Formula & Case & Theory & Remark & ΔE$_{seg}$ (reference: most stable solute site in bulk Rh, negative = segregation favored) [eV] \\
\hline
Cl diffusion along the coincidence interface of Rh(111) with Ti-terminated TiN(111) & matched at 16:13 surface cells, rotated by 13.9°, TiN strained by -0.4% and -0.4% & r2SCAN meta-GGA & this method missed its lab check; an idealized interface & -0.98 \\
intergranular diffusion of Mo along the Σ5 (310)[001] symmetrical tilt boundary in fcc Rh & - & RPBE & the same calculation in r2SCAN missed its lab check & -0.18 \\
Sn diffusion along the coincidence interface of Rh(111) with O-terminated α-quartz SiO2(0001) & matched at 13:4 surface cells, rotated by 13.9°, SiO2 strained by -1.5% and -1.5% & r2SCAN meta-GGA & this method missed its lab check; an idealized interface; metastable, as the host can rebuild around the defect & -0.92 \\